Calculated properties

With r2SCAN + SOC, we obtain for orthorhombic intermetallic MgRhPd14 (Amm2) a μ_orb of Rh (spins ∥ b) of 0.101 μ_B and a rhodium orbital moment m_orb for S ∥ a of 0.098 μ_B.

Calculations on orthorhombic yttrium iron iridium boride (Y2Fe2Ir3B4) (Fmmm) with r2SCAN + SOC yield a μ_orb of B (spins ∥ c) of -0.001 μ_B, a μ_orb of Fe (spins ∥ b) of 0.019 μ_B and a μ_orb of B (spins ∥ b) of -0.007 μ_B.

Calculations on monoclinic iron cobalt germanide (FeCo4Ge) (C2/m) with r2SCAN + SOC yield an orbital contribution to the Fe magnetic moment with spins oriented along [−0.08 0 1] of 0.050 μ_B and a μ_orb of Fe (spins ∥ b) of 0.048 μ_B.

Calculations on tetragonal tantalum iron phosphide (Ta4FeP) (P4/mcc) with r2SCAN + SOC yield a tantalum orbital moment m_orb for S ∥ a of 0.005 μ_B.

With r2SCAN + SOC, we obtain for tetragonal rubidium copper manganese sulfide (Rb2Cu2MnS4) (P4_2/mcm) a μ_orb of Mn (spins ∥ c) of -0.020 μ_B and a manganese orbital moment m_orb for S ∥ a of -0.003 μ_B.

With r2SCAN + SOC, we obtain for rhombohedral intermetallic Sc2CoNi3 (R-3m) a μ_orb of Sc (spins ∥ c) of -0.009 μ_B.

Calculations on tetragonal intermetallic Mo2Pt9Cu (P4/mmm) with r2SCAN + SOC yield a μ_orb of Mo (spins ∥ c) of 0.024 μ_B and a molybdenum orbital moment m_orb for S ∥ a of 0.019 μ_B.

Calculations on tetragonal intermetallic FeNi12Pt3 (P4/mmm) with r2SCAN + SOC yield a μ_orb of Fe (spins ∥ c) of 0.047 μ_B and an iron orbital moment m_orb for S ∥ a of 0.048 μ_B.

With r2SCAN + SOC, we obtain for HfZrFe2 (P4/mmm) an iron orbital moment m_orb for S ∥ a of 0.015 μ_B.

Calculations on hexagonal manganese niobium sulfide (MnNb3S6) (P6_322) with r2SCAN + SOC yield a μ_orb of Mn (spins ∥ c) of 0.007 μ_B and a manganese orbital moment m_orb for S ∥ a of 0.011 μ_B.

With r2SCAN + SOC, we obtain for rhombohedral C2FeO6Rb (R-3) an orbital contribution to the Fe magnetic moment with spins oriented along [−0.63 −0.90 1] of 0.016 μ_B and an orbital contribution to the Fe magnetic moment with spins oriented along [0 1 0.04] of 0.015 μ_B.

With r2SCAN + SOC, we obtain for NbCoRuGa (F-43m) a μ_orb of Ru (spins ∥ c) of 0.007 μ_B and a ruthenium orbital moment m_orb for S ∥ a of 0.006 μ_B.

With r2SCAN + SOC, we obtain for orthorhombic intermetallic Y3Fe (Cmcm) a μ_orb of Fe (spins ∥ b) of 0.051 μ_B.

With r2SCAN + SOC, we obtain for orthorhombic intermetallic FeCo6Ni (Amm2) a μ_orb of Fe (spins ∥ c) of 0.062 μ_B and an iron orbital moment m_orb for S ∥ a of 0.060 μ_B.

With r2SCAN + SOC, we obtain for cubic rubidium lithium iron fluoride (Rb2LiFeF6) (Fm-3m) a μ_orb of Fe (spins ∥ c) of 0.012 μ_B and an iron orbital moment m_orb for S ∥ a of 0.012 μ_B.

With r2SCAN + SOC, we obtain for BiMn2O6 (P-31m) a μ_orb of Mn (spins ∥ c) of -0.019 μ_B and an orbital magnetic moment of manganese with spins along [1 −1 0] of -0.016 μ_B.

Calculations on orthorhombic intermetallic ScCoCu (Imma) with r2SCAN + SOC yield a μ_orb of Sc (spins ∥ c) of -0.005 μ_B.

Calculations on tetragonal lanthanum cobalt gallium nitride (LaCoGaN) (P4/nmm) with r2SCAN + SOC yield a cobalt orbital moment m_orb for S ∥ a of 0.045 μ_B.

With r2SCAN + SOC, we obtain for tetragonal cobalt nickel palladium nitride (CoNi2PdN) (P4/mmm) a palladium orbital moment m_orb for S ∥ a of 0.028 μ_B.

With r2SCAN + SOC, we obtain for hexagonal intermetallic Sc2Fe3Pt (P6_3/mmc) a μ_orb of Sc (spins ∥ c) of -0.041 μ_B, a μ_orb of Fe (spins ∥ c) of 0.061 μ_B, a μ_orb of Pt (spins ∥ c) of 0.085 μ_B, a scandium orbital moment m_orb for S ∥ a of -0.013 μ_B, an iron orbital moment m_orb for S ∥ a of 0.074 μ_B and a platinum orbital moment m_orb for S ∥ a of 0.076 μ_B.

With r2SCAN + SOC, we obtain for monoclinic B2O4V (C2/c) an orbital contribution to the V magnetic moment with spins oriented along [0.14 0 1] of -0.026 μ_B and an orbital contribution to the V magnetic moment with spins oriented along [1 0 0.07] of -0.021 μ_B.

Calculations on Cr3Mn (P4/mmm) with r2SCAN + SOC yield a μ_orb of Mn (spins ∥ c) of 0.007 μ_B and a manganese orbital moment m_orb for S ∥ a of 0.007 μ_B.

Calculations on orthorhombic intermetallic FePd6Pt5 (Immm) with r2SCAN + SOC yield a μ_orb of Fe (spins ∥ c) of 0.056 μ_B and an iron orbital moment m_orb for S ∥ a of 0.052 μ_B.

Calculations on tetragonal lanthanum chromium phosphide (LaCr2P2) (I4/mmm) with r2SCAN + SOC yield a μ_orb of Cr (spins ∥ c) of -0.015 μ_B and a chromium orbital moment m_orb for S ∥ a of -0.014 μ_B.

Calculations on La2MnSi (Amm2) with r2SCAN + SOC yield a manganese orbital moment m_orb for S ∥ a of -0.008 μ_B and a μ_orb of Mn (spins ∥ b) of -0.009 μ_B.

With r2SCAN + SOC, we obtain for tetragonal intermetallic Zr4FePt (P4/mcc) a μ_orb of Zr (spins ∥ c) of -0.006 μ_B, a μ_orb of Fe (spins ∥ c) of 0.046 μ_B, a μ_orb of Pt (spins ∥ c) of 0.017 μ_B, an orbital magnetic moment of zirconium with spins along [110] of -0.002 μ_B, an orbital magnetic moment of iron with spins along [110] of 0.043 μ_B and an orbital magnetic moment of platinum with spins along [110] of 0.004 μ_B.

With r2SCAN + SOC, we obtain for Rb2NiMnS4 (Fddd) a μ_orb of Mn (spins ∥ b) of 0.003 μ_B, a nickel orbital moment m_orb for S ∥ a of 0.077 μ_B and a manganese orbital moment m_orb for S ∥ a of 0.006 μ_B.

With r2SCAN + SOC, we obtain for tetragonal intermetallic FeCo5 (P4/mmm) a μ_orb of Fe (spins ∥ c) of 0.056 μ_B and an iron orbital moment m_orb for S ∥ a of 0.060 μ_B.

With r2SCAN + SOC, we obtain for monoclinic CrO8P2Sr (C2/m) an orbital contribution to the Cr magnetic moment with spins oriented along [1 0 0.85] of -0.048 μ_B and an orbital contribution to the Cr magnetic moment with spins oriented along [−0.72 0 1] of -0.030 μ_B.

Calculations on tetragonal lanthanum iron germanide (LaFe2Ge2) (I4/mmm) with r2SCAN + SOC yield a μ_orb of La (spins ∥ c) of 0.001 μ_B, a μ_orb of Fe (spins ∥ c) of 0.076 μ_B, a lanthanum orbital moment m_orb for S ∥ a of -0.013 μ_B and an iron orbital moment m_orb for S ∥ a of 0.085 μ_B.

With r2SCAN + SOC, we obtain for MoNi5Pt6 (Cmmm) a μ_orb of Mo (spins ∥ b) of -0.029 μ_B and a molybdenum orbital moment m_orb for S ∥ a of -0.024 μ_B.

Calculations on tetragonal intermetallic NbMn3Pd12 (P4/mmm) with r2SCAN + SOC yield a μ_orb of Nb (spins ∥ c) of 0.002 μ_B and a niobium orbital moment m_orb for S ∥ a of 0.002 μ_B.